Computed values

| Formula | Symmetry | System | Theory | Typical distance from Ru to the nearest Ru [Å] | Typical distance from Ru to the nearest Si [Å] | Typical distance from Si to the nearest Si [Å] |
|---|---|---|---|---|---|---|
| RuSi | Pm-3m | randomly placed Ru vacancies, concentration 24% on the ruthenium sublattice, 11.8 per 100 sites overall | DFT (PBEsol) | 2.85 | 2.43 | 2.72 |